Simulation summary

| Crystal | Space group | System | Theory | Average of the 3 shortest interatomic distances from the doping site [Å] |
|---|---|---|---|---|
| TaSe2 | P-6m2 | C substituting for Se (site 1 of 4), 1 in 32 | r²SCAN+D3(BJ) | 2.077 |